Simulation summary

interstitial hydrogen near the interface between SiO2 and Si(001), d = 7.1 Å into Si from interface 1, 2-fold Si coordination for q = +1, 1-fold for q = -1 by TASK (remark: one site in one model; its depth differs with its charge; the same calculation in HSE06 missed its lab check) → disproportionation energy U_eff for 2 D^q → D^(q+1) + D^(q−1), q = 0 -0.09 eV
N on O's site in amorphous InGaZnO4 of low density (5.24 g/cm³), at an O site originally bonded to Ga at 1.87 Å, In at 2.11 Å, In at 2.15 Å by HISS (remark: a learned potential made the glass; not checked against measurements, and a related check on crystals missed; a single hole may be bound too weakly; one site in one model) → correlation energy U -0.23 eV
C_i near the SiO2/4H-SiC(11-20) interface, 0.9 Å into the 4H-SiC from interface 1, bonded to 1 C + 2 Si at charge +2, bonded to 1 C + 3 Si at charge -2 by DFT-HSE06 (remark: one site in one model; a lower state of another sort isn't counted; the defect moves or rebonds away from this site; not converged with the cell's size; this method missed its lab check) → disproportionation energy U_eff for 2 D^q → D^(q+1) + D^(q−1), q = -1 -0.44 eV
a-InGaZnO (In:Ga:Zn = 1:3:2) with one O atom replaced by N, O site coordinated by one Ga (1.85 Å), two In (2.06, 2.12 Å) and one Zn (2.47 Å) in the pristine host by HISS (remark: a learned potential made the glass; not checked against measurements, and a related check on crystals missed; a single hole may be bound too weakly; one site in one model) → correlation energy U 1.17 eV
substitutional N on the O site in amorphous In-Ga-O (In:Ga = 1:5), O site originally coordinated by two Ga at 1.87 and 1.94 Å and one In at 2.16 Å by HSE06 (relaxed in HSE06) (remark: a learned potential made the glass; not checked against measurements, and a related check on crystals missed; one site in one model; includes a lasting rearrangement of the glass) → correlation energy U -0.40 eV
an interstitial O2 molecule in amorphous In-Ga-Zn oxide (In:Ga:Zn = 5:1:6), at a site beside a void where it rests at charge 0 as a triplet O2 molecule, with O bonded to no metal, and O bonded to no metal by HISS (remark: a learned potential made the glass; not checked against measurements, and a related check on crystals missed; one site in one model; includes a lasting rearrangement of the glass) → correlation energy U 0.61 eV
interstitial molecular O2 in amorphous indium zinc oxide (In:Zn = 1:1), at a site beside a void where it rests at charge 0 as a triplet O2 molecule, with O bonded to Zn at 2.39 Å, and O bonded to Zn at 2.46 Å by DFT-HSE06 (remark: a learned potential made the glass; not checked against measurements, and a related check on crystals missed; one site in one model; includes a lasting rearrangement of the glass) → correlation energy U 0.36 eV
O_i defect in amorphous In-Ga-Zn oxide, cation ratio In:Ga:Zn = 2:3:1, site forming a peroxide O–O dimer in charge state 0, first O bound to In (2.10 Å) and In (2.13 Å), second to Ga (1.91 Å) and In (2.33 Å) by HISS (remark: a learned potential made the glass; not checked against measurements, and a related check on crystals missed; a single hole may be bound too weakly; one site in one model; a lower form of another sort isn't counted) → correlation energy U -1.34 eV
an O vacancy near the interface of monoclinic HfO2(001) on amorphous SiO2, 1.9 Å into the amorphous SiO2 from interface 2, at a site bonded to 2 Si by TASK (remark: one site in one model; a nearby site is lower; a lower state of another sort isn't counted; the same calculation in HSE06 missed its lab check) → disproportionation energy U_eff for 2 D^q → D^(q+1) + D^(q−1), q = +1 -2.64 eV